Calculated properties

According to GGA-PBEsol, Au<sub>2</sub>Sc in I4/mmm, #139 has a resistivity from phonons at 300 K (in the basal plane) of 9.051 μΩ cm, a resistivity from phonons at 300 K (along c) of 10.88 μΩ cm, an electron-phonon coupling constant λ of 0.160 and an electrons' mean free path at 300 K of 17.36 nm.

According to GGA-PBEsol, wolfram (-1% biaxial strain in the (001) plane) has a resistivity from phonons at 300 K (in the basal plane) of 4.890 μΩ cm, a resistivity from phonons at 300 K (along c) of 5.059 μΩ cm, an electron-phonon coupling constant λ of 0.298 and an electrons' mean free path at 300 K of 17.36 nm. When unstrained W (Im-3m) is measured, the resistivity is 5.5 μΩ cm (293 K), the resistivity is 5.6 μΩ cm (bulk) and the electron–phonon coupling constant is 0.28 (bulk value).